crystal; space group; case; functional; result
D019 WIr₃; -; yttrium dopant on a tungsten site, Y doping level: 25%; hybrid DFT (HSE06); average DOS within approximately ±0.4 eV of the Fermi level 0.327 states/eV per atom
Co₂Cu₅; Immm, no. 71; -; DFT-PBEsol; "average DOS within approximately ±0.4 eV of the Fermi level 0.924 states/eV per atom; spin polarisation near the Fermi level -62.19 %; maximum local spin moment 1.480 μ_B"
Mg₃La₂YAg₃; Amm2, no. 38; -; hybrid DFT (HSE06); average DOS within approximately ±0.4 eV of the Fermi level 0.713 states/eV per atom
CaY₂Au₃; P4/mmm, no. 123; nickel dopant on a gold site (14-fold site), on 1 of 12 sublattice sites; DFT-PBEsol; average DOS within approximately ±0.4 eV of the Fermi level 0.609 states/eV per atom
FeCoGaSi; F-43m; neutral Ga vacancy, 32-atom cell; r2SCAN+rVV10; average DOS within approximately ±0.4 eV of the Fermi level 0.274 states/eV per atom
Ta₁₂V; R3̄m, no. 166; -; r2SCAN+D3(BJ)-ATM; average DOS within approximately ±0.4 eV of the Fermi level 0.829 states/eV per atom
NaAuGe; Imm2, no. 44; palladium dopant on a gold site, on 1 of 8 sublattice sites; vdW-DF2; average DOS within approximately ±0.4 eV of the Fermi level 0.332 states/eV per atom
TaNbFe₂B₂; Amm2, no. 38; neutral vacant boron site (site 1 of 2), cell size N_atoms = 30; hybrid DFT (HSE06); "average DOS within approximately ±0.4 eV of the Fermi level 0.312 states/eV per atom; spin polarisation near the Fermi level -25.11 %; net spin magnetisation per cell 23.68 μ_B; maximum local spin moment 3.031 μ_B"
niobium diboride (NbB₂); P3̄m1, no. 164; tungsten dopant on a niobium site, on 1 of 18 sublattice sites; DFT-PBEsol; average DOS within approximately ±0.4 eV of the Fermi level 0.347 states/eV per atom
Ti₂AlC; R3m, no. 160; neutral aluminum antisite on the titanium site (site 1 of 2), cell size N_atoms = 64; r2SCAN-L; average DOS within approximately ±0.4 eV of the Fermi level 0.436 states/eV per atom
CrTi₂Ge₂; P4/mbm, no. 127; zirconium dopant on a titanium site, on 1 of 12 sublattice sites; DFT (r2SCAN); average DOS within approximately ±0.4 eV of the Fermi level 0.515 states/eV per atom
PtSeTe; P3m1, no. 156; -; r2SCAN+rVV10+SOC; average DOS within approximately ±0.4 eV of the Fermi level 0.353 states/eV per atom